First-principles data

| Compound | Space group | Case | experiment | Functional | Remark | Result |
|---|---|---|---|---|---|---|
| W3CoB3 | Cmcm, orthorhombic | neutral missing Co atom (v_Co), pure-element reservoirs, 42-atom supercell | - | PET-OMat-S (machine-learned potential) | - | formation enthalpy 1.97 eV |
| tin sesquiselenide (Sn2Se3) | Pnma, orthorhombic | - | - | r2SCAN | - | ΔE_f -0.43 eV per atom |
| MoMnCo6 | Amm2, orthorhombic | - | - | r2SCAN | doubtful | net spin moment 1.25 μ_B/atom |
| Ta3WMo2 | - | thin film exposing the (100) face, about 9 Å thick, orientation given in the ordered crystal's axes, with ruthenium in place of the outermost molybdenum | - | TM | doubtful | density of electronic states g(E) within roughly 0.2 eV on either side of the Fermi level 0.797 states/eV per atom |
| Ti5Pt4NiGe5 | Cm, monoclinic | neutral O interstitial (O_i), pure-element reservoirs, 45-atom supercell | - | r2SCAN+rVV10 | - | formation enthalpy -0.62 eV |
| RbNa2Au3Sb2 | R-3m, rhombohedral | - | - | SOGGA11 | - | Debye temperature from elastic wave velocities 156.1 K |
| 2H-barium nickelate | - | Ge atom occupying an O lattice site (Ge_O), 1 out of 18 | - | vdW-DF2 | doubtful: it includes the strain energy of another functional's geometry | substitution energy E_sub 3.25 eV |
| YCu6O8Cl | Fm-3m, cubic | neutral missing Cu atom (v_Cu), pure-element reservoirs, 32-atom supercell | - | MACE-MPA-0 (machine-learned potential) | - | formation enthalpy 2.36 eV |
| In2Ga2STe3 | R3m, rhombohedral | neutral missing Te atom (v_Te) (next to 6 In), pure-element reservoirs, 32-atom supercell | - | TM | doubtful: it includes the strain energy of another functional's geometry | formation enthalpy 1.66 eV |
| Fe5B2(100) surface | Cmmm, orthorhombic | 4.3 Å slab | - | PBEsol | - | net spin moment 1.56 μ_B/atom |
| K4SrCd3Bi4 | I-42m | - | - | r2SCAN | - | mass density 5.367 g cm⁻³; average nearest-neighbor distance 3.258 Å; unit-cell parameter a 7.232 Å; c 16.77 Å; Sr–neighbour distance averaged over the 4 closest atoms 3.229 Å; Cd–neighbour distance averaged over the 4 closest atoms 3.096 Å |
| InSiO3 | P-31m | (11-20) surface, 7.1 Å film | - | PBEsol | - | surface energy σ 0.99 J/m2 |
| BaScSn(100) surface | P4/nmm, tetragonal | 7.4 Å slab | - | r2SCAN+rVV10 | - | surface energy σ 0.92 J/m2 |
| Mg7In | P-6m2, hexagonal | - | - | PBEsol | - | density of electronic states g(E) within roughly 0.4 eV on either side of the Fermi level 0.415 states/eV per atom |
| FrK2CrO4 | I-42m | - | - | HSE06 | - | largest on-site spin moment 0.839 μ_B |
| InAl3As2Sb2 | Cm, monoclinic | - | - | PET-OMat-S (machine-learned potential) | - | Hill-averaged shear modulus G_H 28.14 GPa; aggregate Young's modulus Y (VRH) 71.46 GPa; Voigt-Reuss-Hill Poisson ratio ν_VRH 0.270; empirically estimated Vickers hardness 4.249 GPa; longitudinal wave velocity of the polycrystalline aggregate 4.536 km s⁻¹; transverse acoustic velocity v_T in polycrystalline form 2.547 km s⁻¹ |
| In4GaAlN6 | R3, rhombohedral | C atom occupying a N lattice site (C_N) (next to 4 In), 1 out of 12 | - | PBEsol | doubtful | total spin moment m_s of the cell 0.151 μ_B; largest on-site spin moment 0.052 μ_B |
| Cs3IrH6(110) surface | Fm-3m, cubic | 12.7 Å slab | - | HISS+SOC | - | computed band gap E_g 2.64 eV |
| WMo2VSe8 | Pmm2, orthorhombic | neutral H interstitial (H_i), 24-atom simulation cell | - | r2SCAN-L | - | density of electronic states g(E) within roughly 0.4 eV on either side of the Fermi level 0.250 states/eV per atom |
| Nb2O2F3 | C2/c, monoclinic | - | - | r2SCAN+rVV10 | - | density of electronic states g(E) within roughly 0.4 eV on either side of the Fermi level 0.379 states/eV per atom |
| CsGdZnTe3 | Cmcm, orthorhombic | neutral missing Te atom (v_Te) (6-fold site), 36-atom simulation cell | - | PBEsol | - | max. displacement of host atoms 0.656 Å |
| B3 aluminum phosphide | - | Sb atom occupying a P lattice site (Sb_P), 1 out of 27 | undoped AlP (sphalerite, F-43m): band gap 2.5 eV (298 K) | optB86b-vdW | - | computed maximum gap around the Fermi energy 1.415 eV; computed energy gap between occupied and unoccupied states 1.415 eV |
| Ca5CoO6 | C2/m, monoclinic | N atom occupying an O lattice site (N_O) (site 2 of 2), 1 out of 18 | - | HISS | - | computed maximum gap around the Fermi energy 3.383 eV; computed energy gap between occupied and unoccupied states 3.383 eV; total spin moment m_s of the cell 10 μ_B; largest on-site spin moment 2.765 μ_B |
| titanium monoselenide (TiSe) | P-6m2, hexagonal | - | - | r2SCAN | - | density of electronic states g(E) within roughly 0.2 eV on either side of the Fermi level 0.194 states/eV per atom; mean carrier speed at the Fermi energy 2.344 10⁵ m/s |
| TaVCrC2 | R3m, rhombohedral | N atom occupying a C lattice site (N_C) (next to 3 Ta and 3 V), 1 out of 14 | - | r2SCAN | - | substitution energy E_sub -0.84 eV |
| Li2BaAs2(100) surface | I4/mmm, tetragonal | 6.7 Å slab | - | PBEsol | - | surface energy σ 0.95 J/m2 |
| Ti8MnWCo2 | C2/m, monoclinic | - | - | LDA | - | atomic volume 13.8 Å3/atom |
| Hf3Co2Cu3 | P31m | Ir substituting for Co, 1 in 6 | - | BEEF-vdW | doubtful: it includes the strain energy of another functional's geometry | substitution energy E_sub -0.70 eV |
| TaMn2Si | Fm-3m, cubic | - | - | SOGGA | - | density of electronic states g(E) within roughly 0.4 eV on either side of the Fermi level 0.845 states/eV per atom; spin polarization around the Fermi energy -43.61 %; largest on-site spin moment 0.540 μ_B |
| SnNi2SeS2 | C2/m | - | - | PBEsol | - | ΔE_f -0.40 eV per atom |
| ScGaAl2O6(10-10) surface | P-3m1, trigonal | 10.9 Å slab | - | PBEsol | - | electron affinity 3.70 eV |
| Li2HgHF6 | C2/m | (100) surface, 11.2 Å film | - | HSE06 | - | VBM depth below vacuum 8.20 eV |